Computed values

With revPBE+D3(BJ), we obtain for Li2CaMgP2O8 (P-3) (remark: doubtful) a harmonic mean of the directional hole effective masses of 6.327 m_e.

Calculations on K2Na2H4SeS3 (Cm, monoclinic) (shear strain of +4.5% between the [100] and [010] directions) with r2SCAN (remark: doubtful) yield a harmonic mean of the directional hole effective masses of 0.960 m_e.

Calculations on HfZrO4 (P-4m2) (+1.6% uniaxial strain along [110]) with WC (remark: doubtful) yield a harmonic mean of the directional hole effective masses of 1.556 m_e.

Calculations on Ag2TaNbO6 (R3, rhombohedral) (at 6 GPa) with GLLB-SC yield a harmonic mean of the directional hole effective masses of 2.052 m_e.

With LDA, we obtain for GaAl2P3 (P3m1) a harmonic mean of the directional hole effective masses of 0.286 m_e.

Calculations on Ti3SnO8 (C2/m) with LDA yield a harmonic mean of the directional hole effective masses of 2.230 m_e.

Calculations on orthorhombic Bi2S3 with SCAN yield a harmonic mean of the directional hole effective masses of 1.340 m_e.

Calculations on Zn4S3Se (P3m1, trigonal) with PBE yield a harmonic mean of the directional hole effective masses of 0.396 m_e.

Calculations on InNbC2 (P63mc, hexagonal) (biaxial ε_∥ = +2.4%, (11-20) plane) with RPBE yield a harmonic mean of the directional hole effective masses of 1.738 m_e.

With WC, we obtain for In7P5As2 (R3m, rhombohedral) (remark: doubtful: the gap is so narrow that the bands may be inverted) a harmonic mean of the directional hole effective masses of 0.080 m_e.

Calculations on SnC (P63mc, hexagonal) (+3% axial strain along [1-100] at fixed cross-section) with PBEsol yield a harmonic mean of the directional hole effective masses of 0.181 m_e, a ΔE vs. the undeformed cell of 10.94 meV/atom and an axial stress under uniaxial loading (tensile positive) of 7.575 GPa.

With PBE, we obtain for Al5NP4 (Imm2, orthorhombic) (ε_[010] = -1.6%, uniaxial) a harmonic mean of the directional hole effective masses of 0.437 m_e, a ΔE vs. the undeformed cell of 2.217 meV/atom and an axial stress under uniaxial loading (tensile positive) of -2.410 GPa.

Calculations on SnBr4 (P21/c) (+1.5% shear strain between [010] and [001]) with LDA (remark: doubtful) yield a harmonic mean of the directional hole effective masses of 2.183 m_e.

With PBE, we obtain for In3Ga2P4As (R3m) a harmonic mean of the directional hole effective masses of 0.082 m_e.

Calculations on CdZnAl4O8 (F-43m) (+3% uniaxial strain along [110]) with LDA (remark: doubtful) yield a harmonic mean of the directional hole effective masses of 0.871 m_e.

Calculations on GaAlO3 (R3c) (-1.6% biaxial strain in the (0001) plane) with GLLB-SC yield a harmonic mean of the directional hole effective masses of 1.700 m_e.

With GFN1-xTB (tight binding), we obtain for 2H-WSSe (P63mc) a harmonic mean of the directional hole effective masses of 0.698 m_e.

With PBEsol, we obtain for Ca2LaTaO6 (I4/m, tetragonal) (remark: doubtful) a harmonic mean of the directional hole effective masses of 1.484 m_e.

With LDA, we obtain for an atomically thin sheet of Ge2SeTe (in-plane uniaxial ε = +1%, ⊥ shortest lattice translation) a harmonic mean of the directional hole effective masses of 0.186 m_e.

Calculations on TiSiC2 (Cm) (at 4 GPa) with PBE yield a harmonic mean of the directional hole effective masses of 0.820 m_e.

With GLLB-SC, we obtain for TiO2 (P3221, trigonal) (lattice fixed to that of GeO2) (remark: doubtful) a harmonic mean of the directional hole effective masses of 2.069 m_e. When unstrained TiO2 (anatase, I41/amd) is measured, the hole mass is 0.8 m_e.

Calculations on SnGe2SiO8 (C2/m, monoclinic) (biaxial ε_∥ = +3%, (001) plane) with LDA (remark: doubtful) yield a harmonic mean of the directional hole effective masses of 1.490 m_e and a ΔE vs. the undeformed cell of 20.80 meV/atom.

Calculations on Ba2HfZrO6 (P4/mmm, tetragonal) (at 3 GPa) with PBEsol (remark: doubtful) yield a harmonic mean of the directional hole effective masses of 1.195 m_e.

Calculations on CsKSnCl6 (F-43m, cubic) (ε_[001] = -2.4%, uniaxial) with rev-vdW-DF2 (remark: doubtful) yield a harmonic mean of the directional hole effective masses of 1.458 m_e.

Calculations on Pb2HfZrO6 (P4/mmm, tetragonal) (at 6 GPa) with PBEsol (remark: doubtful) yield a harmonic mean of the directional hole effective masses of 0.442 m_e.

Calculations on La2YAlO6 (C2/m, monoclinic) with LDA yield a harmonic mean of the directional hole effective masses of 1.299 m_e.

Calculations on Mg2CdHg2S5 (I-4m2, tetragonal) with LDA yield a harmonic mean of the directional hole effective masses of 0.330 m_e.

Calculations on InGaO3 (R-3, rhombohedral) with PBE yield a harmonic mean of the directional hole effective masses of 1.737 m_e.

Calculations on MoAsF (R3m, rhombohedral) with LDA (remark: doubtful) yield a harmonic mean of the directional hole effective masses of 1.713 m_e.

Calculations on an atomically thin sheet of GeSe with PBE yield a harmonic mean of the directional hole effective masses of 0.202 m_e.

With PBE+D3(BJ), we obtain for Sb2Te3 (Pnma, orthorhombic) (ε_[001] = +1.2%, uniaxial) (remark: doubtful) a harmonic mean of the directional hole effective masses of 2.852 m_e. Experimentally, unstrained Sb2Te3 (R-3m) has a hole mass of 0.34 m_e (lower valence band, pocket principal axis m2).

Calculations on In4BP5 (Cm, monoclinic) with LAK yield a harmonic mean of the directional hole effective masses of 0.218 m_e.